## Si$_3$H$_8$* dissociation to SiH$_3$SiH$_2$SiH$_2$* + H* on the Ti$_5$Si$_3$(0001) surface exposing both Si and Ti
harmonic transition-state theory on rev-vdW-DF2 results
remark: this method missed its lab check on barriers; the program warned about an electronic state; an adsorbate has partly split; it probably has a faster way to split
common logarithm of the rate constant of the back reaction in s⁻¹ per site, at 300 °C and unit coverages: -5.5

## interstitial O near the interface of amorphous HfO2 on amorphous InGaZn4O7, 0.3 Å into the amorphous HfO2 from interface 2, bonded to 1 O at charge +2, bonded to 1 Hf + 1 In + 1 Zn at charge -2
r2SCAN results
remark: one site in one model; a metastable level in HSE06; the glass itself may hold the carrier; includes a wider rearrangement of the stack; not converged with the cell's size; the same calculation in HSE06 missed its lab check
E$_t$ − E$_v$ (-1/-2), a-InGaZn$_4$O$_7$: 0.95 eV

## gaseous AlMe2(OPh), name: dimethyl(phenoxo)aluminium
binary-encounter-Bethe (BEB) theory on G0W0 levels//ωB97X-D3(BJ) results
remark: not checked against measurements
total electron-impact ionization cross section at 70 eV: 25.2 Å²
total electron-impact ionization cross section at 100 eV: 24.3 Å²
total electron-impact ionization cross section at 200 eV: 19.1 Å²
total electron-impact ionization cross section at 500 eV: 11.1 Å²
total electron-impact ionization cross section at 1000 eV: 6.74 Å²

## amorphous In-Zn-O with In:Zn = 1:3, Zn atom (bonded to 4 O; 3.86 Å from the defect) at an O vacancy (charge 0; the missing O was bonded to 2 In and 1 Zn; nearest metals Zn at 1.2 Å, In at 1.9 Å, In at 2.1 Å, Zn at 3.2 Å and Zn at 3.4 Å)
r2SCAN results
remark: such values missed their lab check; a learned potential made the glass
⁶⁷Zn quadrupole coupling C_Q (eQV_zz/h): -21.6 MHz
η (EFG): 0.47

## an O vacancy near the interface of amorphous ZrO2 on amorphous Al2O3, 5.2 Å into the amorphous Al2O3 from interface 1, total charge +2, reaction: H in the O vacancy + H on a nearby anion → the vacancy + H2
r2SCAN results
remark: one path at one site in one model; the end was held apart, and is no minimum; the end differs between HSE06 and r2SCAN; not checked against measurements
reverse barrier: 0.10 eV
energy of the final state relative to the initial state: 0.73 eV

## m-HfO$_2$, Nb–Si defect pair (Nb$_{Hf}$–Si$_{Hf}$), total magnetization (μB): 1 for q = 0, 2 for q = -1, metastable minimum for q = -1
HISS results
remark: this method missed its lab check
(0/−1) acceptor level above the valence band: 5.55 eV
(0/−1) acceptor level below the conduction band: 1.02 eV

## Al single adatom on one-layer WS$_2$, 3% biaxial stretch
HSE06+D3(BJ)//r2SCAN+rVV10 results
remark: the same calculation in r2SCAN+rVV10 missed its lab check on metal adatoms; the program warned about an electronic state; may depend on the cell and k-mesh
energy of adsorption from the free atom (negative for stable adsorption): -1.637 eV

## clean InN (10$\bar{1}$0), reaction NH3(g) → NH2* + H* (dissociative adsorption; NH2 goes to the In atom and H to the N atom) at two top atoms that face each other across a trough (bare In and bare N), 1.61 nm² surface cell
r2SCAN+rVV10 results
remark: this method missed its lab check on barriers
activation energy from the adsorbed state: 0.13 eV
E$_{TS}$ relative to separated reactants: -1.35 eV
reverse barrier: 0.32 eV

## Si$_3$H$_8$ on Ni/Si-terminated NiSi(111) with 8.6 preadsorbed CO per nm², surface cell area 1.16 nm²
r2SCAN+rVV10//rev-vdW-DF2 results
remark: the same calculation in rev-vdW-DF2 missed its lab check on clean surfaces; the surface itself rearranges
surface binding energy of the adsorbate, E$_b$ (negative if bound): -0.45 eV

## partially F-terminated AlN(0001) (three F to every four top Al atoms), surface Al atom (bonded to F and 3 N; 1.7 Å below the adsorbate-free surface's top heavy atom; one of 2 alike) beside intact adsorbed ZrCl4, surface coverage 1.00 nm⁻²
HSE06 ΔSCF on r2SCAN+rVV10 geometries results
remark: its lab check passed, but had no case like this; the slab has an unscreened polarization field; the slab's own field lowers the top's lines by roughly 0.55 eV against the substrate's; a bond of the surface opens
E$_B$(Al 2p3/2) − E$_B$(substrate Al 2p3/2): -0.31 eV

## amorphous multicomponent oxide with In, Ga and Zn cations in a mole ratio of 3:1:2, O atom (bonded to 2 In and 2 Zn; 3.65 Å from the defect) at interstitial H (charge +1; as a hydroxyl; nearest metals In at 2.4 Å, In at 2.4 Å, Ga at 2.4 Å, Zn at 2.6 Å and Zn at 3.2 Å)
r2SCAN results
remark: not checked against measurements; a learned potential made the glass; without the cell's charged background, about 0.2 eV higher per unit of positive charge; with the core hole its sign may differ
O 1s BE shift (initial state only) vs. mean O BE of the defect-free film: 0.63 eV
initial-state ΔBE(O 1s) vs. the same atom without the defect: 0.24 eV

## cubic ordered Mg$_{0.125}$Zn$_{0.875}$Se (F$\bar{4}$3m, #216), Au substitutional on Mg (Au$_{Mg}$), ordered phase of the alloy
HSE06 results
remark: spin-orbit coupling matters here, and is left out; less sure for a partly filled d or f shell; the host's gap may be too narrow
(+1/0) donor level above the valence band: 0.19 eV
(+1/0) donor level below the conduction band: 2.30 eV
(0/−1) acceptor level above the valence band: 0.95 eV
(0/−1) acceptor level below the conduction band: 1.54 eV

## Al$_2$O$_3$-covered, cation-terminated In$_{0.5}$Ga$_{0.5}$As(001), O vacancy (charge +2; at the interface; nearest its centre are O at 1.5 Å, Ga at 1.9 Å and Al at 1.9 Å) in a stack
PBEsol on HSE06 geometries results
remark: atoms' shifts narrowly missed their lab check; one small model of the interface; the alloy is an ordered stand-in
initial-state O 1s binding energy shift due to the defect, for a single atom 3.2 Å from the defect centre: 0.82 eV
initial-state As 3d binding energy shift due to the defect, for a single atom 3.3 Å from the defect centre: 0.36 eV
initial-state O 1s binding energy shift due to the defect, for a single atom 3.3 Å from the defect centre: 1.55 eV
initial-state O 1s binding energy shift due to the defect, for a single atom 3.4 Å from the defect centre: 0.18 eV
initial-state contribution to the defect-induced Al 2p binding-energy shift ΔE$_B$ of an individual atom 3.6 Å from the defect center (algebraically lower of 2 distinct shifts at that distance): 0.53 eV
defect-induced Al 2p BE shift without final-state effects (one atom 3.6 Å from the defect center, higher signed value of the 2 site types there): 1.20 eV

## bixbyite In$_2$O$_3$, Se substitutional on O (Se$_{O}$), spin state with total moment 1 μB for defect charge +1 and 0 μB for defect charge 0
DD-r2SCAN results
remark: one charge is never the lowest (negative U); the host also self-traps holes; such barriers missed their lab check, and real ones can be far lower
Marcus barrier for hole capture in charge state 0: 0.09 eV

## aqueous-phase reaction of F⁻ with SiF$_3$-SiH$_2$SiH$_3$ (Si cluster model) that breaks the Si-Si bond, 3 added explicit waters, c(etchant) = 1 mol/L, along the associative path
PBE0-D3(BJ)/SMD//B3LYP-D4 results
remark: this method missed its lab check
G$_{rel}$ of the 1st intermediate (adduct, T = 25 °C, referenced to separated reactants): -22.4 kJ mol⁻¹
ΔG$_{TS2}$ relative to the free reactants (Si-O bond forming, T = 25 °C): 4.8 kJ mol⁻¹
second-intermediate free energy referenced to the free reactants (adduct, 25 °C): -3.1 kJ mol⁻¹
ΔG$_{TS3}$ relative to the separated reactants, Si-Si cleavage, 25 °C: 48.8 kJ mol⁻¹
free energy of the third intermediate, with the bond cleaved and a new group attached to the centre, with respect to the isolated reactants at 25 °C: 21.4 kJ mol⁻¹
Gibbs free energy of the fourth transition state (2 H transfers) relative to the separated reactants at 25 °C: 21.5 kJ mol⁻¹

## C (Fd-3m), O on C's site, charge +1, 1 unpaired electron
r2SCAN + T-matrix results
remark: not checked against measurements; leaves out scattering by the defect's spin or reorientation
lowest resonance frequency of phonon scattering from scattering phase shifts, sharp and broad resonances alike: 16 THz